Computed values

* the reaction Ru(acac)* → Ru(CH3C(O)CHC(CH2)O)* + H* on Ru(10-15), acac: acetylacetonate: RPBE//rev-vdW-DF2 Ea from the adsorbed reactant 0.61 eV
* reaction SiH2Br* → SiHBr* + H* on Si-terminated ZrSi2(021) (axes c < a < b): optB88-vdW//rev-vdW-DF2 (remark: the same calculation in rev-vdW-DF2 missed its lab check) Ea from the adsorbed reactant 0.62 eV
* AlHCl2(a) → AlCl2(a) + H(a) on the Al-terminated (001) face of θ-CuAl2: RPBE//rev-vdW-DF2 Ea from the adsorbed reactant 0.44 eV, transition-state energy relative to the gas-phase reactant -0.73 eV
* the reaction MoCl5* → MoCl4* + Cl* on Si-terminated tetragonal MoSi2(112): r²SCAN+rVV10//rev-vdW-DF2 (remark: the same calculation in rev-vdW-DF2 missed its lab check; the top lies below the separated reactants or products) Ea from the adsorbed reactant -0.04 eV, transition-state energy relative to the gas-phase reactant -3.79 eV
* breakdown of CC(CF3)O already adsorbed on iridium (111) into CF3CO* and adsorbed C: RPBE//rev-vdW-DF2 Ea from the adsorbed reactant 0.63 eV
* the reaction Mo(CO)3* → Mo(CO)2* + CO* on Mo(111): optB88-vdW//rev-vdW-DF2 (remark: the same calculation in rev-vdW-DF2 missed its lab check) Ea from the adsorbed reactant 0.32 eV
* reaction cyclo[CCHCCHCH]* → CHCCHCHC* on N-terminated ε-TaN(10-11): optB88-vdW//rev-vdW-DF2 (remark: the same calculation in rev-vdW-DF2 missed its lab check) Ea from the adsorbed reactant 1.10 eV
* CH3C(CH2)CH2* → CH3C(CH)CH2* + H* on N/Ti-terminated TiN(100): rev-vdW-DF2 (remark: this method missed its lab check) Ea from the adsorbed reactant 1.99 eV
* CH3CN* → CH3C* + N* on Al/Ni-terminated NiAl(110): optB88-vdW//rev-vdW-DF2 (remark: the same calculation in rev-vdW-DF2 missed its lab check) Ea from the adsorbed reactant 1.47 eV, transition-state energy relative to the gas-phase reactant 0.40 eV
* the reaction SiH3I* → SiH2I* + H* on Ru/Si-terminated CsCl-type RuSi(110): rev-vdW-DF2 (remark: this method missed its lab check; a pose with a barely broken bond is lower; it probably has a faster way to split) Ea from the adsorbed reactant 0.30 eV
* cyclo[C(CH2CH3)(SiI3)CHCHCHCH]* → cyclo[C(CH2CH3)(SiI2)CHCHCHCH]* + I* on the Si-terminated (111) surface of NiSi2: optB88-vdW//rev-vdW-DF2 (remark: the same calculation in rev-vdW-DF2 missed its lab check; the barrier may be too low, as DFT didn't follow the whole path) Ea from the adsorbed reactant 0.76 eV, transition-state energy relative to the gas-phase reactant -0.47 eV
* the reaction CH2NH* → CH2* + NH* on Co/Si-terminated CoSi(100): RPBE//rev-vdW-DF2 Ea from the adsorbed reactant 1.34 eV, transition-state energy relative to the gas-phase reactant 0.11 eV
* reaction cyclo[CH(SiH2)CHCHCHCH]* → (Cp)* + SiH2* on Ni/Si-terminated NiSi(010) (axes b < a < c): optB88-vdW//rev-vdW-DF2 (remark: the same calculation in rev-vdW-DF2 missed its lab check) Ea from the adsorbed reactant 0.74 eV
* dissociation of adsorbed SiCl2CH3 into adsorbed SiClCH3 and an adsorbed Cl atom on Ni-terminated δ-Ni2Si(100) (axes b < a < c): optB88-vdW//rev-vdW-DF2 (remark: the same calculation in rev-vdW-DF2 missed its lab check) Ea from the adsorbed reactant 0.25 eV
* SiCl* → Cl* + Si* on Rh(211): optB88-vdW//rev-vdW-DF2 (remark: the same calculation in rev-vdW-DF2 missed its lab check) Ea from the adsorbed reactant 0.50 eV
* the reaction AlH(acac)* → AlH* + acac* on Co(0001), acac: acetylacetonate: optB88-vdW//rev-vdW-DF2 (remark: the same calculation in rev-vdW-DF2 missed its lab check) Ea from the adsorbed reactant 1.62 eV
* dissociation of adsorbed SiBr4 into SiBr3* and Br* on Si-terminated NbSi2(10-12): rev-vdW-DF2 (remark: this method missed its lab check) Ea from the adsorbed reactant 0.27 eV, transition-state energy relative to the gas-phase reactant -0.24 eV
* the reaction CHOH* → COH* + H* on Si-terminated CoSi2(111): rev-vdW-DF2 (remark: this method missed its lab check) Ea from the adsorbed reactant 1.18 eV
* formation of surface-bound cyclopentadiene (C5H6) and H from adsorbed cyclo[CH2CH2CHCHCH] on the Al termination of Al3Ti(110): RPBE//rev-vdW-DF2 Ea from the adsorbed reactant 1.15 eV
* the reaction Al(CH3CH(CH2)CH3)3* → Al(CH3CH(CH2)CH3)2* + CH3CH(CH2)CH3* on Al-terminated Al3Ta(110): rev-vdW-DF2 (remark: this method missed its lab check) Ea from the adsorbed reactant 0.03 eV, transition-state energy relative to the gas-phase reactant -1.18 eV
* reaction Al(N(CH3)2)(C2H5)* → Al(N(CH3)2)* + C2H5* on Al-terminated γ-TiAl(110): r²SCAN+rVV10//rev-vdW-DF2 (remark: the same calculation in rev-vdW-DF2 missed its lab check; the slab's lower magnetic state isn't used) Ea from the adsorbed reactant 0.92 eV
* surface reaction CHCHCHCCH_ads → CHCHCH_ads + CHC_ads on RuAl(100), Al termination: RPBE//rev-vdW-DF2 Ea from the adsorbed reactant 1.36 eV
* CCN* → C2* + N* on Al/Ir-terminated IrAl(110): optB88-vdW//rev-vdW-DF2 (remark: the same calculation in rev-vdW-DF2 missed its lab check) Ea from the adsorbed reactant 2.07 eV
* MoO2(NH3)Br2* dissociation to MoO2(NH2)Br2* and H* on the Mo/N termination of β-Mo2N(001): RPBE//rev-vdW-DF2 (remark: a much lower path may exist) Ea from the adsorbed reactant 1.96 eV
* bond scission of adsorbed SiOH that gives OH* and Si* on tungsten (110): rev-vdW-DF2 (remark: this method missed its lab check) Ea from the adsorbed reactant 0.80 eV
* reaction Hf(N(CH3)2)2N* → Hf(N(CH3)2)2* + N* on Hf/N-terminated HfN(100): optB88-vdW//rev-vdW-DF2 (remark: the same calculation in rev-vdW-DF2 missed its lab check; the program warned about an electronic state) Ea from the adsorbed reactant 3.09 eV
* the reaction Ti(CH2)* → Ti* + CH2* on Si-terminated TiSi(210) (axes b < c < a): r²SCAN+rVV10//rev-vdW-DF2 (remark: the same calculation in rev-vdW-DF2 missed its lab check) Ea from the adsorbed reactant 0.51 eV
* CH3N(CH)CH2CH2N(CH3)CH3* → CH3N(CH)CH2CH2N(CH2)CH3* + H* on Al/Co-terminated CoAl(110): optB88-vdW//rev-vdW-DF2 (remark: the same calculation in rev-vdW-DF2 missed its lab check) Ea from the adsorbed reactant 1.06 eV
* SiO* → O* + Si* on Al/Rh-terminated RhAl(110): optB88-vdW//rev-vdW-DF2 (remark: the same calculation in rev-vdW-DF2 missed its lab check) Ea from the adsorbed reactant 0.67 eV, transition-state energy relative to the gas-phase reactant -2.06 eV